First-principles data

Q: What does PBEsol give for SrAu$_{2}$Sn$_{2}$ (1 0 0) (P4/nmm, No. 129) (7.0 Å thick film)?
A: The work function is 3.92 eV.

Q: What does r2SCAN give for Ru$_{3}$Co$_{3}$Ni$_{2}$Al$_{4}$ (1 0 0) (P2/m, No. 10) (18.2 Å thick film) (remark: doubtful)?
A: The work function is 4.81 eV.

Task: estimate the rVV10 result for an atomically thin sheet of FeRhSe$_{2}$ (P-4m2, No. 115) (1 monolayer).
Answer: work function 4.18 eV

Task: estimate the rVV10 result for an atomically thin sheet of SnGeTe$_{3}$ (P-31m, No. 162) (3-layer).
Answer: work function 5.06 eV

Q: What does r²SCAN+SOC give for LaAgCu (0 0 1) (C2/m, No. 12) (11.5 Å thick film)?
A: The work function is 3.68 eV.

Q: What does r2SCAN give for Co$_{4}$PtNi$_{3}$ (11-20) (R3m, No. 160) (6.3 Å thick film)?
A: The work function is 4.57 eV.

Task: estimate the HSE06 result for Sc$_{8}$C$_{2}$O (1 1 0) (C2/m, No. 12) (16.8 Å thick film).
Answer: work function 3.02 eV

Task: estimate the HSE06 result for B$_{3}$N$_{2}$As (1 0 0) (I-4m2, No. 119) (8.5 Å thick film) (remark: doubtful: the run may have ended in a false, metastable or unconverged electronic or spin state).
Answer: work function 4.13 eV